Computed values

Compound & Symmetry & Case & Method & Result \\
\hline
alpha-quartz silica & - & -2% biaxial strain parallel to (0001) & Vashishta (force field) & ΔE vs. the undeformed cell 2.419 meV atom⁻¹; mean biaxial stress (tension positive) -1.583 GPa \\
Cd2Hg4STe5 & P3m1 & uniaxial [1-100] strain of +1.5% & GGA-PBEsol & ΔE vs. the undeformed cell 0.726 meV atom⁻¹; uniaxial stress (tension positive) 0.530 GPa \\
GaB2N2P & I-4m2 & +2.4% biaxial strain parallel to (001) & PET-OMat-S (machine-learned potential) & ΔE vs. the undeformed cell 12.57 meV atom⁻¹; mean biaxial stress (tension positive) 8.273 GPa \\
Bi2Ti4O11 & C2/m & +0.5% uniaxial strain along [010] & GGA-PBEsol & ΔE vs. the undeformed cell 0.224 meV atom⁻¹; uniaxial stress (tension positive) 1.193 GPa \\
CsC2O2 & C2/m & uniaxial [010] strain of -1.2% & MS1 & ΔE vs. the undeformed cell 0.321 meV atom⁻¹; uniaxial stress (tension positive) -0.304 GPa \\
Ga5N2As2Sb & R3m & +2% biaxial strain in the (0001) plane, other dimensions held & SevenNet-0 (machine-learned potential) & ΔE vs. the undeformed cell 6.633 meV atom⁻¹; mean biaxial stress (tension positive) 2.604 GPa \\
rocksalt indium nitride & - & +6.75% shear, axes [110] and [001] & r²SCAN & ΔE vs. the undeformed cell 24.21 meV atom⁻¹; shear stress 9.101 GPa \\
Na3Ag3Sb2 & R-3m & uniaxial [0001] strain of +2% & r²SCAN & ΔE vs. the undeformed cell 1.237 meV atom⁻¹; uniaxial stress (tension positive) 0.750 GPa \\
Ge2SiN4 & Fd-3m & +2% biaxial strain parallel to (111) & r²SCAN & ΔE vs. the undeformed cell 15.68 meV atom⁻¹; mean biaxial stress (tension positive) 12.92 GPa \\
orthorhombic barium indate & - & +1% biaxial strain parallel to (001) & MACE-MPA-0 (machine-learned potential) & ΔE vs. the undeformed cell 1.844 meV atom⁻¹; mean biaxial stress (tension positive) 1.637 GPa \\
ZnCdSn2P2As2 & C2 & uniaxial [001] strain of +3% & GGA-PBEsol & ΔE vs. the undeformed cell 3.800 meV atom⁻¹; uniaxial stress (tension positive) 1.666 GPa \\
delafossite CuGaO2 & R-3m & +0.5% biaxial strain in the (10-10) plane & GGA-PBEsol & ΔE vs. the undeformed cell 0.673 meV atom⁻¹; mean biaxial stress (tension positive) 1.965 GPa \\